Calculated properties

| compound | symmetry | system | theory | remark | result |
|---|---|---|---|---|---|
| cubic Laves phase NbCo$_2$ | - | substitutional silver impurity at the cobalt site (AgCo), 1-in-16 replacement | DFT (LDA) | doubtful: it includes the strain energy of another functional's geometry | substitutional energy 2.0 eV |
| ZrPd$_2$O$_6$ (11-20) surface | No. 162 | 10.2-Å-thick slab | DFT (LDA) | doubtful: it includes the strain energy of another functional's geometry | surface energy σ 1.9 J/m² |
| NiCo$_2$Ge$_2$ | No. 51 | - | DFT (r2SCAN) | - | a 4.916 Å; b-axis length 3.777 Å; length of lattice vector c 6.588 Å |
| Be2Zn3Se5 | R3m | (11-20) surface, 3.8 Å film | sX-LDA | - | VBM depth below vacuum 6.8 eV |
| Ti$_2$Sn | No. 194 | substitutional tungsten impurity at the tin site (WSn), 1-in-12 replacement | hybrid DFT (HSE06) | - | DOS within ~0.4 eV of E$_F$ 0.613 states/eV per atom |
| Hf$_3$TaSe$_8$ | No. 164 | neutral vacant selenium site (VSe) (site 3 of 4), periodic cell with 36 atoms | rVV10 | - | DOS within ~0.4 eV of E$_F$ 0.426 states/eV per atom |
| diarsenic triselenide (As$_2$Se$_3$) | No. 12 | substitutional palladium impurity at the arsenic site (PdAs) (6-fold site), 1-in-12 replacement | PBEsol+SOC | doubtful: the moment doesn't fit the electron count, so bands are partly filled on this k-mesh | net spin magnetic moment per cell 0.640 μ_B; largest on-site spin moment 0.180 μ_B; largest orbital moment magnitude on any atom 0.012 μ_B |
| Zr$_3$GeO (110) surface | No. 63 | 13.4-Å-thick slab | DFT (r2SCAN) | - | DOS within ~0.2 eV of E$_F$ 0.604 states/eV per atom |
| PdAgZn$_2$ (110) surface | No. 123 | 6.0-Å-thick slab | vdW-DF2 | doubtful | DOS within ~0.2 eV of E$_F$ 0.384 states/eV per atom |
| Ta$_6$VRu | No. 139 | substitutional silver impurity at the ruthenium site (Ag$_{\mathrm{Ru}}$), 1-in-4 replacement | hybrid DFT (HSE06) | - | substitutional energy 2.9 eV |
| stannite Cu$_2$CdSiTe$_4$ | No. 121 | substitutional arsenic impurity at the cadmium site (AsCd), 1-in-4 replacement | hybrid DFT (HSE06) | doubtful | net spin magnetic moment per cell 0.500 μ_B; largest on-site spin moment 0.138 μ_B |
| spinel GeCu$_2$O$_4$ | No. 141 | substitutional molybdenum impurity at the copper site (MoCu), 1-in-8 replacement | DFT (PBEsol) | doubtful: it relaxed to a cell whose proportions differ from the given one's by over 8% | calculated HOMO-LUMO energy gap ΔE$_{HL}$ 0.000 eV |